First-principles data

Pt3PdSi4 (space group Pm) | PBE | density of states N(E) averaged over approximately E_F ± 0.2 eV 0.244 states/eV per atom
Ni4ZnO5 (space group Immm), +1% biaxial strain parallel to (001) | rigid-ion Morse (force field) | V/N 9.3 Å3/atom
cubic perovskite BaTiO3 | GW (G0W0 from PBE) | calculated bandgap energy 3.06 eV [experiment: band gap = 3.41 eV (thermal gap from high-temperature equilibrium conductivity (above 600 C), conductivity minimum vs PO2)]
ordered PbZr0.5Hf0.5O3 (space group R3m) | PBE | V/N 14.9 Å3/atom
AgCu4NiSn2 (space group R3m) | PET-OMat-S (machine-learned potential) (remark: without LO-TO splitting) | highest optical phonon frequency at Γ 193 cm^-1
alpha-PtO2 (space group P-3m1), +3.6% biaxial strain parallel to (0001) | LDA (remark: without LO-TO splitting) | highest optical phonon frequency at Γ 538 cm^-1 [experiment: unstrained PtO2 (α, P-3m1): highest zone-centre phonon = 560 cm⁻¹ (Eg, highest of Raman-active modes only, Raman scattering)]
Ag (space group Fm-3m) | revPBE | c44 43.72 GPa | Hill-averaged Poisson ratio 0.357 | longitudinal acoustic velocity (polycrystalline average) 3.448 km/s | isotropic aggregate V_S 1.625 km/s | Debye temperature derived from elastic moduli 205.4 K [experiment: C44 = 44.3 GPa (single crystal, 293 K, ultrasonic), Poisson's ratio = 0.37 (fcc, 298 K), longitudinal speed of sound = 3.6 km/s (isotropic), transverse speed of sound = 1.59 km/s (polycrystal, 293 K), Debye temperature = 215 K (fcc, 298 K)]
Fe7Co (space group Im-3m), uniaxial strain ε = -2% along [110] | MEAM (force field) | strain energy per atom 3.190 meV/atom | longitudinal stress in uniaxial tension (+) or compression (−) -4.267 GPa
MoZrTaS6, isolated sheet | WC (remark: doubtful) | work function Φ 5.53 eV
HfVS4 (space group P-6m2), spins ferromagnetic | LDA | calculated bandgap energy 0.00 eV
ordered Hf0.25Ti0.75Si2 (space group C222), (001) biaxial strain, ε_∥ = -3.6%, ε_⊥ = 0 | PBE | average nearest-neighbor distance ⟨d_NN⟩ 2.484 Å | shortest center-to-vertex distance in the Si coordination polyhedron 2.474 Å | longest Si–neighbour distance in the first coordination sphere 3.272 Å
Al3As2P (space group P3m1) | PBEsol | lowest zone-center optical phonon frequency (negative if imaginary) 65.32 cm^-1 | mean electronic dielectric constant ε_∞ 9.108 | mean long-wavelength refractive index 3.018 | birefringence Δn (n_e − n_o) -0.002
ZrS2, isolated sheet, +0.75% uniaxial strain along the shortest lattice vector | PBE | E_vac − E_CBM 5.25 eV
CsOs2O6 (space group Fd-3m) | r2SCAN | V/N 14.5 Å3/atom
ordered Sb0.5PAs0.5Ga (space group Imm2) | LDA+SOC | density of states N(E) averaged over approximately E_F ± 0.2 eV 0.173 states/eV per atom
PdCoOS (space group R3m) | SevenNet-l3i5 (machine-learned potential) | c44 15.10 GPa | Hill-averaged Poisson ratio 0.392 | longitudinal acoustic velocity (polycrystalline average) 5.268 km/s | isotropic aggregate V_S 2.222 km/s | Debye temperature derived from elastic moduli 316.2 K
TiO2 (space group P4_2/mnm), in the SnO2 lattice | r2SCAN | calculated bandgap energy 1.86 eV [experiment: unstrained TiO2 (rutile, P42/mnm): band gap = 3.0 eV (bulk)]
GaAlAs2 (space group P3m1), at 0.5 GPa | HSE06@PBE | calculated bandgap energy 1.30 eV
Sr2LaRuO6 (space group R-3), (11-20) biaxial strain, ε_∥ = +3%, ε_⊥ = 0 | PBE | average nearest-neighbor distance ⟨d_NN⟩ 2.161 Å | shortest center-to-vertex distance in the O coordination polyhedron 2.000 Å | longest O–neighbour distance in the first coordination sphere 2.015 Å
ordered InP0.5As0.5 (space group R3m) | MACE-MPA-0 (machine-learned potential) | V/N 28.1 Å3/atom
Al2PCl (space group Pmn2_1) | MACE-MPA-0 (machine-learned potential) | V/N 27.3 Å3/atom
Pb3Si5 (space group C222) | LDA | density of states N(E) averaged over approximately E_F ± 0.2 eV 0.414 states/eV per atom
HfZr2SiO8 (space group P2/m) | SevenNet-l3i5 (machine-learned potential) | V/N 11.8 Å3/atom
ordered W0.6Mo0.4C (space group Cm), -1.5% biaxial strain parallel to (100) | SevenNet-0 (machine-learned potential) | V/N 10.4 Å3/atom